Simulation summary

| Compound | System | Functional | Remark | Result |
|---|---|---|---|---|
| slab model of the monoclinic HfO2 (010) surface (P21/c, free-standing, 6 cation layers) | surface excess of 2 O per 26 Å² on each side, as peroxo species | LDA on r²SCAN+rVV10 geometries | not checked against measurements | specific surface energy (mean of both faces, relative to the crystal and free O2 at 0 K) 1.24 J m-2; ΔE vs. bulk m-phase (P21/c) and free O2 at 0 K 339.8 meV per cation; energy change on O2 uptake by the bare film to form peroxide, per oxygen atom added (negative if favored) -0.406 eV; abs. face-to-face vacuum-level offset 0.01 eV |
| a free-standing (111) film of 8 cation layers cut from cubic (Fm-3m) ZrO2 | bare, held to its symmetry | PBEsol on r²SCAN+rVV10 geometries | not checked against measurements; keeps its phase only while its symmetry is held | specific surface energy (mean of both faces) 1.02 J m-2; excess energy over the monoclinic bulk crystal (space group P21/c) 321.0 meV per cation; abs. face-to-face vacuum-level offset 0.00 eV |